Compound & Symmetry & Method & Near-Fermi-level density of states (DOS, window half-width ≈ 0.4 eV) [states/eV per atom] \\
\hline
NiCu2 & P-3m1 & r2SCAN & 0.608 \\